Crystal	Symmetry	Case	measured	Functional	Remark	Result
TcAg2Br6	-	Mg-on-Ag substitution in a sheet, sublattice concentration 1/8	-	PBEsol	-	substitution energy -3.3 eV
Si3C	P-1	Mg substituting for Si (site 5 of 6), 1 in 24	-	PBEsol	-	D(E) averaged from about 0.4 eV below to about 0.4 eV above EF 0.177 states/eV per atom
Ca3Co2O6	R-3c	-	ordered moment = 5.3 μB (for Co, CoII site, long-period incommensurate structure, moments along c, neutron diffraction)	r2SCAN	-	highest spin magnetic moment among all atomic sites 2.908 Bohr magnetons
ZnAl5Fe8Ge2	#107	dopant pair: middle	-	HSE06	-	D(E) averaged from about 0.4 eV below to about 0.4 eV above EF 0.276 states/eV per atom; spin polarization near EF -13.09 %; total magnetic moment per cell 19.36 Bohr magnetons; highest spin magnetic moment among all atomic sites 3.041 Bohr magnetons
RbSnSe2S	P-1	-	-	r2SCAN	-	length of lattice vector a 6.925 angstrom; unit-cell parameter b 7.322 angstrom; c 7.917 angstrom
Hf3TaO	R-3m	-	-	SevenNet-l3i5 (machine-learned potential)	-	V/N 17 Å3/atom
Al2InNP2(100)	#44	9.4 Å thick layer	-	HSE06	-	E_surf 1.0 J/m^2
Al7Ni2Co5	#12	neutral Ni-on-Al antisite defect (next to 6 Al, 6 Co and 2 Ni), periodic cell with 28 atoms	-	r2SCAN	doubtful: a label or description may not fit the structure that was computed	average nearest-neighbor outward relaxation at the defect site -0.015 angstrom
Sn7Au2Ni4(100)	#12	19.7 Å thick layer	-	MACE-MPA-0 (machine-learned potential)	-	E_surf 0.7 J/m^2
InCuAg4	#156	neutral In monovacancy, 24-atom simulation cell, with respect to the elemental phases	-	PBEsol	doubtful	E_f -0.4 eV
ZnCo4Hf5(110)	#123	6.7 Å thick layer	-	HSE06	-	D(E) averaged from about 0.2 eV below to about 0.2 eV above EF 0.408 states/eV per atom; spin polarization near EF 18.75 %; highest spin magnetic moment among all atomic sites 1.700 Bohr magnetons
Al3Ga3P5As	#3	-	-	HSE06	-	calculated maximum gap around the Fermi energy 2.153 eV; calculated energy gap between occupied and unoccupied states 2.153 eV
Zn3Cd3S4Te2	#156	-	-	r2SCAN	-	length of lattice vector a 4.159 angstrom; c 20.34 angstrom
Au7Pd3	#12	neutral Pd monovacancy (next to 12 Au), Au-rich environment, 30 atoms per supercell	-	r2SCAN	-	E_f 0.5 eV
MnWV6	#123	-	-	HSE06	-	calculated energy gap 0.0 eV
niobium(IV) telluride	#194	freestanding sheet, 2-layer	-	rev-vdW-DF2	doubtful	work function Φ 5.4 eV
NiCoSrP2	#119	neutral Ni-on-Co antisite defect, periodic cell with 25 atoms	-	r2SCAN	-	D(E) averaged from about 0.4 eV below to about 0.4 eV above EF 0.578 states/eV per atom; spin polarization near EF -4.23 %; total magnetic moment per cell 5.477 Bohr magnetons; highest spin magnetic moment among all atomic sites 1.025 Bohr magnetons
MnCoPtGa	F-43m	(110) surface, 4.2 Å film	-	PBEsol	-	E_surf 1.9 J/m^2
CrV2Ti3C6	#12	Hf-on-Ti substitution (site 1 of 2), sublattice concentration 1/6	-	PET-OMat-S (machine-learned potential)	-	substitution energy 0.3 eV
Ru9Sc18Mg25Ca2	#65	dopant pair: middle	-	HSE06	doubtful: it includes the strain energy of another functional's geometry	E_int of the pair (< 0 for attraction) -0.142 eV
Pt7ZrGe2	#139	-	-	HSE06	-	D(E) averaged from about 0.2 eV below to about 0.2 eV above EF 0.193 states/eV per atom
TaSiP	-	(100) film, about 8 Å thick (on the ordered crystal's own axes)	-	LDA	-	D(E) averaged from about 0.2 eV below to about 0.2 eV above EF 0.444 states/eV per atom
PdTa(110)	#123	5.9 Å thick layer	-	AM05	doubtful: it includes the strain energy of another functional's geometry	E_surf 2.7 J/m^2
InGaSeTe	P3m1	-	-	PET-MAD-S 1.6+D3(BJ) (machine-learned potential)	-	lowest q = 0 optical phonon frequency ν_opt (minus sign if imaginary) 42.83 cm^-1
In2Na2SiS6	#9	neutral In-on-Na antisite defect (5-fold site), periodic cell with 44 atoms	undoped In2Na2SiS6 (monoclinic, Cc): band gap = 3.27 eV	HISS	-	calculated maximum gap around the Fermi energy 2.619 eV; calculated energy gap between occupied and unoccupied states 2.619 eV
Tl2MnSiSe4	I-42m	-	-	PBEsol	not the ground state	V/N 25 Å3/atom
CuMgP(001)	#129	12.2 Å thick layer	-	r2SCAN	-	electron affinity 2.4 eV
Rh3ScY2(101)	#123	9.4 Å thick layer	-	r2SCAN	-	E_surf 1.8 J/m^2
SrMg3Cu8	P3m1	Cd substituting for Mg (next to 12 Cu and 4 Mg), 1 in 9	-	HSE06	-	substitution energy 0.2 eV
bismuth oxyselenide	#139	Gd-on-Bi substitution, sublattice concentration 1/10	-	PBEsol	-	length of lattice vector a 3.868 angstrom; c 12.13 angstrom; mean dopant-site bond length (CN = 4) 2.295 angstrom; per-atom volume change ΔV/V0 -0.451 %
Rb2HOBr	P21/m	(010) surface, 4.4 Å film	-	r²SCAN+rVV10	-	electron affinity 1.2 eV
TlTi2C	#194	Si-on-C substitution, sublattice concentration 1/8	-	HSE06	-	D(E) averaged from about 0.4 eV below to about 0.4 eV above EF 0.272 states/eV per atom